Computed values

According to r2SCAN with HSE06 band edges, P on O's site in HfO2 (Pca21) (on the 4a site with 3 Hf + 1 O neighbours at a mean 2.21 Å, in the growth that favours it most, with chemical potentials relative to the elements of -0.16 eV for P and -4.32 eV for O) (remark: an unsure finite-size correction; not checked against measurements) has a defect formation energy ΔH<sub>D</sub>,q (q = +7, E<sub>F</sub> = E<sub>V</sub>) of -13.77 eV, a defect formation energy ΔH<sub>D</sub>,q (q = +5, E<sub>F</sub> = E<sub>V</sub>) of -8.94 eV and a defect formation energy ΔH<sub>D</sub>,q (q = +4, E<sub>F</sub> = E<sub>V</sub>) of -5.84 eV. According to r2SCAN with HSE06 band edges, potassium replacing aluminum in wurtzite aluminium nitride (P6<sub>3</sub>mc, #186) (under the most favourable growth conditions for the dopant, Δμ_K = 0 eV and Δμ_Al = -2.23 eV relative to the elemental phases) (remark: not converged with the cell's size; not checked against measurements) has a defect formation energy ΔH<sub>D</sub>,q (q = -2, E<sub>F</sub> = E<sub>V</sub>) of 11.43 eV and an E<sub>form</sub> (E<sub>F</sub> at midgap) of 5.83 eV. At the r2SCAN with HSE06 band edges level, indium replacing zirconium in monoclinic zirconium oxide (under the most favourable growth conditions for the dopant, Δμ_In = -2.98 eV and Δμ_Zr = -9.04 eV relative to the elemental phases) (remark: not checked against measurements) shows a defect formation energy ΔH<sub>D</sub>,q (q = -1, E<sub>F</sub> = E<sub>V</sub>) of 2.93 eV and an E<sub>form</sub> (E<sub>F</sub> at midgap) of 0.32 eV. According to r2SCAN with HSE06 band edges + a polaron self-interaction correction, indium replacing hafnium in monoclinic hafnium zirconate (HfZrO<sub>4</sub>) (P2<sub>1</sub>, #4) (alloy with ordered site occupancies, growth conditions best suited to forming the defect, μ_In − μ_In(elemental) = -2.98 eV, μ_Hf − μ_Hf(elemental) = -9.21 eV) (remark: not checked against measurements) has a defect formation energy ΔH<sub>D</sub>,q (q = 0, E<sub>F</sub> = E<sub>V</sub>) of 1.94 eV. According to r2SCAN with HSE06 band edges, Br on O's site in β-Ga2O3 (C2/m) (on the 4i site with 3 Ga neighbours at a mean 1.91 Å, in the growth that favours it most, with chemical potentials relative to the elements of -1.22 eV for Br and -3.37 eV for O) (remark: not converged with the cell's size; not checked against measurements) has a defect formation energy ΔH<sub>D</sub>,q (q = +2, E<sub>F</sub> = E<sub>V</sub>) of -1.52 eV, a defect formation energy ΔH<sub>D</sub>,q (q = +1, E<sub>F</sub> = E<sub>V</sub>) of -1.07 eV and an E<sub>form</sub> (E<sub>F</sub> at midgap) of 1.03 eV. According to r2SCAN with HSE06 band edges, zirconium replacing titanium in macedonite (lead titanium oxide) (under the most favourable growth conditions for the dopant, Δμ_Zr = -6.26 eV and Δμ_Ti = -5.26 eV relative to the elemental phases) (remark: not checked against measurements) has a defect formation energy ΔH<sub>D</sub>,q (q = 0, E<sub>F</sub> = E<sub>V</sub>) of 0.38 eV and an E<sub>form</sub> (E<sub>F</sub> at midgap) of 0.38 eV. At the HSE06 level, interstitial Cr in MgO (Fm-3m) (with the pure elements as reservoirs) (remark: a lower state may be missing; the guest may have taken a host atom's site; a hybrid suits this metal reservoir poorly; not checked against measurements) shows a defect formation energy ΔH<sub>D</sub>,q (q = +3, E<sub>F</sub> = E<sub>V</sub>) of -1.40 eV. According to r2SCAN with HSE06 band edges, Ti on Ge's site in alpha-quartz GeO2 (P3121) (in the growth that favours it most, with chemical potentials relative to the elements of -4.72 eV for Ti and 0 eV for Ge) (remark: the defect may not keep this charge in a larger cell; an unsure finite-size correction; not checked against measurements) has a defect formation energy ΔH<sub>D</sub>,q (q = +4, E<sub>F</sub> = E<sub>V</sub>) of -1.07 eV. At the r2SCAN with HSE06 band edges level, interstitial Ta in ferroelectric LiNbO3 (R3c) (in the growth that favours it most, with chemical potentials relative to the elements of -2.05 eV for Ta) (remark: a lower state may be missing; an unsure finite-size correction; the guest may have taken a host atom's site; not checked against measurements) shows a defect formation energy ΔH<sub>D</sub>,q (q = +5, E<sub>F</sub> = E<sub>V</sub>) of -17.27 eV and an E<sub>form</sub> (E<sub>F</sub> at midgap) of -4.69 eV. According to HSE06, a ruthenium interstitial defect in anatase titania (chemical potentials referenced to the elemental phases) (remark: a lower state may be missing; a hybrid suits this metal reservoir poorly; not checked against measurements) has a defect formation energy ΔH<sub>D</sub>,q (q = +3, E<sub>F</sub> = E<sub>V</sub>) of -6.72 eV and a defect formation energy ΔH<sub>D</sub>,q (q = +2, E<sub>F</sub> = E<sub>V</sub>) of -4.15 eV. At the r2SCAN with HSE06 band edges level, boron replacing silicon in B20 ruthenium monosilicide (under the most favourable growth conditions for the dopant, Δμ_B = -0.37 eV and Δμ_Si = -0.98 eV relative to the elemental phases) (remark: an unsure finite-size correction; not checked against measurements) shows a defect formation energy ΔH<sub>D</sub>,q (q = -1, E<sub>F</sub> = E<sub>V</sub>) of 1.56 eV and an E<sub>form</sub> (E<sub>F</sub> at midgap) of 1.19 eV. According to r2SCAN with HSE06 band edges, a tungsten interstitial defect in zircon-type hafnium orthosilicate (under the most favourable growth conditions for the dopant, Δμ_W = 0 eV relative to the elemental phase) (remark: a lower state may be missing; not checked against measurements) has a defect formation energy ΔH<sub>D</sub>,q (q = +2, E<sub>F</sub> = E<sub>V</sub>) of 0.20 eV, a defect formation energy ΔH<sub>D</sub>,q (q = +1, E<sub>F</sub> = E<sub>V</sub>) of 4.50 eV, a defect formation energy ΔH<sub>D</sub>,q (q = 0, E<sub>F</sub> = E<sub>V</sub>) of 9.63 eV, a defect formation energy ΔH<sub>D</sub>,q (q = -1, E<sub>F</sub> = E<sub>V</sub>) of 14.88 eV, a defect formation energy ΔH<sub>D</sub>,q (q = -2, E<sub>F</sub> = E<sub>V</sub>) of 20.32 eV and a defect formation energy ΔH<sub>D</sub>,q (q = -3, E<sub>F</sub> = E<sub>V</sub>) of 26.58 eV. At the r2SCAN with HSE06 band edges level, a titanium interstitial defect in c-boron nitride (under the most favourable growth conditions for the dopant, Δμ_Ti = -1.97 eV relative to the elemental phase) (remark: a lower state may be missing; not converged with the cell's size; not checked against measurements) shows a defect formation energy ΔH<sub>D</sub>,q (q = 0, E<sub>F</sub> = E<sub>V</sub>) of 17.88 eV and a defect formation energy ΔH<sub>D</sub>,q (q = -1, E<sub>F</sub> = E<sub>V</sub>) of 23.21 eV. According to HSE06, hafnium replacing silicon in α-trisilicon tetranitride (6c site, 4 nitrogen neighbours, average distance 1.74 Å, chemical potentials fixed at the pure-element values) (remark: a hybrid suits this metal reservoir poorly; not checked against measurements) has a defect formation energy ΔH<sub>D</sub>,q (q = -4, E<sub>F</sub> = E<sub>V</sub>) of 22.29 eV. At the r2SCAN with HSE06 band edges level, Si on Be's site in wurtzite BeO (P63mc) (in the growth that favours it most, with chemical potentials relative to the elements of 0 eV for Si and -1.37 eV for Be) (remark: not checked against measurements) shows a defect formation energy ΔH<sub>D</sub>,q (q = +1, E<sub>F</sub> = E<sub>V</sub>) of -0.10 eV, a defect formation energy ΔH<sub>D</sub>,q (q = 0, E<sub>F</sub> = E<sub>V</sub>) of 6.35 eV, a defect formation energy ΔH<sub>D</sub>,q (q = -1, E<sub>F</sub> = E<sub>V</sub>) of 14.40 eV and a defect formation energy ΔH<sub>D</sub>,q (q = -2, E<sub>F</sub> = E<sub>V</sub>) of 22.18 eV. At the r2SCAN with HSE06 band edges level, strontium replacing silicon in zincblende GeSi (under the most favourable growth conditions for the dopant, Δμ_Sr = -1.68 eV and Δμ_Si = 0 eV relative to the elemental phases) (remark: not converged with the cell's size; not checked against measurements) shows a defect formation energy ΔH<sub>D</sub>,q (q = +1, E<sub>F</sub> = E<sub>V</sub>) of 3.94 eV, a defect formation energy ΔH<sub>D</sub>,q (q = 0, E<sub>F</sub> = E<sub>V</sub>) of 4.21 eV, a defect formation energy ΔH<sub>D</sub>,q (q = -1, E<sub>F</sub> = E<sub>V</sub>) of 4.87 eV, a defect formation energy ΔH<sub>D</sub>,q (q = -2, E<sub>F</sub> = E<sub>V</sub>) of 5.77 eV and an E<sub>form</sub> (E<sub>F</sub> at midgap) of 4.21 eV. According to r2SCAN with HSE06 band edges, copper replacing lead in rhombohedral lead zirconate titanate 50/50 (Pb<sub>2</sub>ZrTiO<sub>6</sub>) (R3m, #160) (substitutional 3a site bonded to 9 O, mean bond length at the site 2.77 Å, chemical-potential limit that minimises the formation energy, μ_Cu − μ_Cu(elemental) = -0.47 eV, μ_Pb − μ_Pb(elemental) = -1.39 eV) (remark: not checked against measurements) has a defect formation energy ΔH<sub>D</sub>,q (q = +1, E<sub>F</sub> = E<sub>V</sub>) of -0.06 eV, a defect formation energy ΔH<sub>D</sub>,q (q = 0, E<sub>F</sub> = E<sub>V</sub>) of 0.97 eV, a defect formation energy ΔH<sub>D</sub>,q (q = -1, E<sub>F</sub> = E<sub>V</sub>) of 3.13 eV and an E<sub>form</sub> (E<sub>F</sub> at midgap) of 0.97 eV. At the r2SCAN with HSE06 band edges level, a titanium interstitial defect in zincblende zinc(II) selenide (under the most favourable growth conditions for the dopant, Δμ_Ti = -0.95 eV relative to the elemental phase) (remark: a lower state may be missing; not checked against measurements) shows a defect formation energy ΔH<sub>D</sub>,q (q = +2, E<sub>F</sub> = E<sub>V</sub>) of -0.39 eV, a defect formation energy ΔH<sub>D</sub>,q (q = +1, E<sub>F</sub> = E<sub>V</sub>) of 1.03 eV and an E<sub>form</sub> (E<sub>F</sub> at midgap) of 2.03 eV. At the r2SCAN with HSE06 band edges level, In on C's site in C (Fd-3m) (in the growth that favours it most, with chemical potentials relative to the elements of 0 eV for In and 0.12 eV for C) (remark: not converged with the cell's size; the defect may not keep this charge in a larger cell; an unsure finite-size correction; not checked against measurements) shows a defect formation energy ΔH<sub>D</sub>,q (q = +3, E<sub>F</sub> = E<sub>V</sub>) of 15.14 eV. At the r2SCAN with HSE06 band edges level, hydrogen replacing oxygen in alpha-aluminium oxide (under the most favourable growth conditions for the dopant, Δμ_H = -0.71 eV and Δμ_O = -5.51 eV relative to the elemental phases) (remark: not checked against measurements) shows a defect formation energy ΔH<sub>D</sub>,q (q = +1, E<sub>F</sub> = E<sub>V</sub>) of -3.26 eV, a defect formation energy ΔH<sub>D</sub>,q (q = 0, E<sub>F</sub> = E<sub>V</sub>) of 3.78 eV, a defect formation energy ΔH<sub>D</sub>,q (q = -1, E<sub>F</sub> = E<sub>V</sub>) of 10.93 eV and an E<sub>form</sub> (E<sub>F</sub> at midgap) of 0.79 eV. According to r2SCAN with HSE06 band edges, interstitial Ti in α-AlF3 (R-3c) (in the growth that favours it most, with chemical potentials relative to the elements of -0.13 eV for Ti) (remark: a lower state may be missing; an unsure finite-size correction; not checked against measurements) has a defect formation energy ΔH<sub>D</sub>,q (q = +3, E<sub>F</sub> = E<sub>V</sub>) of -13.40 eV, a defect formation energy ΔH<sub>D</sub>,q (q = +2, E<sub>F</sub> = E<sub>V</sub>) of -9.82 eV, a defect formation energy ΔH<sub>D</sub>,q (q = -3, E<sub>F</sub> = E<sub>V</sub>) of 37.05 eV and an E<sub>form</sub> (E<sub>F</sub> at midgap) of 0.69 eV. According to r2SCAN+rVV10 with HSE06 band edges + a polaron self-interaction correction, potassium replacing indium in cubic indium(III) phosphide (F-43m, #216) (under the most favourable growth conditions for the dopant, Δμ_K = -0.86 eV and Δμ_In = -0.34 eV relative to the elemental phases) (remark: not checked against measurements) has a defect formation energy ΔH<sub>D</sub>,q (q = -1, E<sub>F</sub> = E<sub>V</sub>) of 4.14 eV and an E<sub>form</sub> (E<sub>F</sub> at midgap) of 3.43 eV. According to r2SCAN+rVV10 with HSE06 band edges, tungsten replacing tin in tetragonal stannous oxide (under the most favourable growth conditions for the dopant, Δμ_W = -0.73 eV and Δμ_Sn = 0 eV relative to the elemental phases) (remark: an unsure finite-size correction; the defect may not keep this charge in a larger cell; not checked against measurements) has a defect formation energy ΔH<sub>D</sub>,q (q = +3, E<sub>F</sub> = E<sub>V</sub>) of 3.58 eV. According to r2SCAN with HSE06 band edges, a nitrogen interstitial defect in cubic strontium titanium oxide (under the most favourable growth conditions for the dopant, Δμ_N = -1.03 eV relative to the elemental phase) (remark: a lower state may be missing; not checked against measurements) has a defect formation energy ΔH<sub>D</sub>,q (q = +3, E<sub>F</sub> = E<sub>V</sub>) of 0.93 eV, a defect formation energy ΔH<sub>D</sub>,q (q = +2, E<sub>F</sub> = E<sub>V</sub>) of 2.14 eV, a defect formation energy ΔH<sub>D</sub>,q (q = 0, E<sub>F</sub> = E<sub>V</sub>) of 5.34 eV and a defect formation energy ΔH<sub>D</sub>,q (q = -1, E<sub>F</sub> = E<sub>V</sub>) of 7.49 eV. At the HSE06 level, copper replacing tantalum in B-tantalum(V) oxide (C2/c, #15) (chemical potentials referenced to the elemental phases) (remark: a hybrid suits this metal reservoir poorly; not checked against measurements) shows a defect formation energy ΔH<sub>D</sub>,q (q = 0, E<sub>F</sub> = E<sub>V</sub>) of 11.85 eV, a defect formation energy ΔH<sub>D</sub>,q (q = -2, E<sub>F</sub> = E<sub>V</sub>) of 15.28 eV, a defect formation energy ΔH<sub>D</sub>,q (q = -3, E<sub>F</sub> = E<sub>V</sub>) of 17.09 eV and a defect formation energy ΔH<sub>D</sub>,q (q = -4, E<sub>F</sub> = E<sub>V</sub>) of 21.59 eV. According to r2SCAN with HSE06 band edges, a chlorine interstitial defect in B-niobia (C2/c, #15) (under the most favourable growth conditions for the dopant, Δμ_Cl = -1.2 eV relative to the elemental phase) (remark: a lower state may be missing; not checked against measurements) has a defect formation energy ΔH<sub>D</sub>,q (q = +3, E<sub>F</sub> = E<sub>V</sub>) of -1.01 eV, a defect formation energy ΔH<sub>D</sub>,q (q = +2, E<sub>F</sub> = E<sub>V</sub>) of 0.81 eV, a defect formation energy ΔH<sub>D</sub>,q (q = +1, E<sub>F</sub> = E<sub>V</sub>) of 1.83 eV, a defect formation energy ΔH<sub>D</sub>,q (q = 0, E<sub>F</sub> = E<sub>V</sub>) of 4.94 eV, a defect formation energy ΔH<sub>D</sub>,q (q = -1, E<sub>F</sub> = E<sub>V</sub>) of 7.19 eV and an E<sub>form</sub> (E<sub>F</sub> at midgap) of 3.86 eV. According to r2SCAN with HSE06 band edges, hafnium replacing aluminum in zincblende aluminium arsenide (under the most favourable growth conditions for the dopant, Δμ_Hf = -1.23 eV and Δμ_Al = -0.18 eV relative to the elemental phases) (remark: not checked against measurements) has a defect formation energy ΔH<sub>D</sub>,q (q = +1, E<sub>F</sub> = E<sub>V</sub>) of 0.75 eV, a defect formation energy ΔH<sub>D</sub>,q (q = -1, E<sub>F</sub> = E<sub>V</sub>) of 5.03 eV and an E<sub>form</sub> (E<sub>F</sub> at midgap) of 1.80 eV. At the r2SCAN with HSE06 band edges level, tin replacing carbon in beta-carborundum (under the most favourable growth conditions for the dopant, Δμ_Sn = 0 eV and Δμ_C = -0.59 eV relative to the elemental phases) (remark: not converged with the cell's size; the defect may not keep this charge in a larger cell; an unsure finite-size correction; not checked against measurements) shows a defect formation energy ΔH<sub>D</sub>,q (q = +4, E<sub>F</sub> = E<sub>V</sub>) of 6.03 eV. At the r2SCAN with HSE06 band edges + a polaron self-interaction correction level, a ruthenium interstitial defect in wurtzite gallium(III) nitride (P6<sub>3</sub>mc, #186) (under the most favourable growth conditions for the dopant, Δμ_Ru = -0.79 eV relative to the elemental phase) (remark: a lower state may be missing; not checked against measurements) shows a defect formation energy ΔH<sub>D</sub>,q (q = +1, E<sub>F</sub> = E<sub>V</sub>) of 6.58 eV. According to r2SCAN with HSE06 band edges, interstitial H in WO3 (P21/c) (in the growth that favours it most, with chemical potentials relative to the elements of -0.71 eV for H) (remark: a lower state may be missing; not checked against measurements) has a defect formation energy ΔH<sub>D</sub>,q (q = +1, E<sub>F</sub> = E<sub>V</sub>) of -2.50 eV and an E<sub>form</sub> (E<sub>F</sub> at midgap) of -0.95 eV. At the r2SCAN with HSE06 band edges level, titanium replacing silicon in tetragonal GeSi<sub>3</sub> (P-4m2, #115) (ordered alloy, Wyckoff 2g, site coordination 2 Si + 2 Ge, d<sub>avg</sub> = 2.38 Å, optimal growth for incorporation on this site, Δμ(Ti) = -1.66 eV and Δμ(Si) = 0 eV vs. the pure elements) (remark: not checked against measurements) shows a defect formation energy ΔH<sub>D</sub>,q (q = +2, E<sub>F</sub> = E<sub>V</sub>) of 3.82 eV, a defect formation energy ΔH<sub>D</sub>,q (q = +1, E<sub>F</sub> = E<sub>V</sub>) of 3.80 eV, a defect formation energy ΔH<sub>D</sub>,q (q = 0, E<sub>F</sub> = E<sub>V</sub>) of 3.44 eV, a defect formation energy ΔH<sub>D</sub>,q (q = -1, E<sub>F</sub> = E<sub>V</sub>) of 4.42 eV and an E<sub>form</sub> (E<sub>F</sub> at midgap) of 3.44 eV. At the r2SCAN with HSE06 band edges level, a titanium interstitial defect in diamond-cubic germanium (under the most favourable growth conditions for the dopant, Δμ_Ti = -1.34 eV relative to the elemental phase) (remark: an unsure finite-size correction; a lower state may be missing; the defect may not keep this charge in a larger cell; not checked against measurements) shows a defect formation energy ΔH<sub>D</sub>,q (q = +3, E<sub>F</sub> = E<sub>V</sub>) of 3.00 eV.